Computed values

| Formula | Symmetry | Case | Theory | Result | experimental value |
|---|---|---|---|---|---|
| MgAg₂F₈ | I422 | - | HSE06 hybrid DFT | photon energy at which the absorption coefficient reaches 10 μm⁻¹ 3.774 eV; index of refraction at 589 nm 1.757; index of refraction at 193 nm 1.131; extinction coefficient at 193 nm 1.302 | - |
| Zr₂HfS₂Se₄ | P3m1 | +1.5% (0001) biaxial strain, out-of-plane dimension fixed | rev-vdW-DF2 | photon energy at which the absorption coefficient reaches 10 μm⁻¹ 1.359 eV; spectral reflectance at 589 nm 43.57 %; index of refraction at 589 nm 3.325; extinction coefficient at 589 nm 2.205; index of refraction at 193 nm 1.653; extinction coefficient at 193 nm 1.813 | - |
| Cs₄Ag₂PBi | Amm2 | - | HSE06 hybrid DFT | photon energy at which the absorption coefficient reaches 10 μm⁻¹ 2.297 eV; spectral reflectance at 589 nm 27.80 %; index of refraction at 589 nm 3.225; extinction coefficient at 589 nm 0.118; index of refraction at 193 nm 1.129; extinction coefficient at 193 nm 0.930 | - |
| VCoNiSi₃ | R3m | +0.75% [11̄00] uniaxial strain | r2SCAN meta-GGA | photon energy at which the absorption coefficient reaches 10 μm⁻¹ 1.230 eV; spectral reflectance at 589 nm 50.27 %; index of refraction at 589 nm 4.700; extinction coefficient at 589 nm 2.304; index of refraction at 193 nm 1.787; extinction coefficient at 193 nm 2.591 | - |
| MgC₂ | P4₂/mnm | +1.6% (001) biaxial strain, out-of-plane dimension fixed | MGGAC | photon energy at which the absorption coefficient reaches 10 μm⁻¹ 5.297 eV; spectral reflectance at 589 nm 11.78 %; index of refraction at 589 nm 2.045; extinction coefficient at 589 nm 0.000; index of refraction at 193 nm 2.667; extinction coefficient at 193 nm 0.839 | - |
| SrTaNO₂ | Pmc2₁ | +2% [010] uniaxial strain | r2SCAN meta-GGA | photon energy at which the absorption coefficient reaches 10 μm⁻¹ 3.198 eV; spectral reflectance at 589 nm 21.55 %; index of refraction at 589 nm 2.717; extinction coefficient at 589 nm 0.193; index of refraction at 193 nm 1.920 | - |
| Al₄N₂PAs | Pmm2 | - | N12-SX | photon energy at which the absorption coefficient reaches 10 μm⁻¹ 2.438 eV; spectral reflectance at 589 nm 23.01 %; index of refraction at 589 nm 2.842; extinction coefficient at 589 nm 0.062; index of refraction at 193 nm 2.254; extinction coefficient at 193 nm 1.307 | - |
| chalcopyrite AgGaSe2 | I-42d | +2.25% shear strain between [001] and [110] | HSE06 hybrid DFT | photon energy at which the absorption coefficient reaches 10 μm⁻¹ 2.965 eV; spectral reflectance at 589 nm 22.39 %; index of refraction at 589 nm 2.777; extinction coefficient at 589 nm 0.215; index of refraction at 193 nm 2.268; extinction coefficient at 193 nm 1.490 | unstrained AgGaSe2 (chalcopyrite, I-42d): refractive index = 2.8 |